First-principles data

* vanadium metal (V) (space group No. 223): optB86b-vdW calculated E_gap 0.0 eV; vs experiment: V (Im-3m): band gap 0 eV (a metal, no gap)
* Zr₅Co (space group No. 123), +1.5% shear strain between [100] and [001]: HSE06 hybrid DFT DOS within ~0.2 eV of E_F 0.789 states/eV per atom, elastic strain energy 0.713 meV/atom, shear stress τ 0.762 GPa
* ZrPbO₄ (space group No. 88): HSE06 hybrid DFT calculated lowest direct band-gap energy E_dir 2.984 eV, hole conductivity effective mass (directional harmonic mean) 3.406 m_e
* Al₂Si₂AsP (space group No. 8): PET-OMAD-S (machine-learned potential) speed of sound (longitudinal, polycrystalline) 6.883 km s⁻¹, polycrystalline transverse sound velocity 3.849 km s⁻¹, elastic Debye temperature θ_D 461.0 K
* RbAsCl3F (space group P1): r2SCAN0 calculated E_gap 5.6 eV
* La₂InSi (space group No. 123): r2SCAN+D3(BJ) volume per atom 27 Å3/atom
* Na₂MoOBr₅ (space group No. 107): DFT (PBEsol) (remark: not the ground state) ΔE_f -1.2 eV per atom
* PtPdNi₂Si₂ (space group No. 99), +1.6% uniaxial strain along [001]: DFT-LDA volume per atom 12 Å3/atom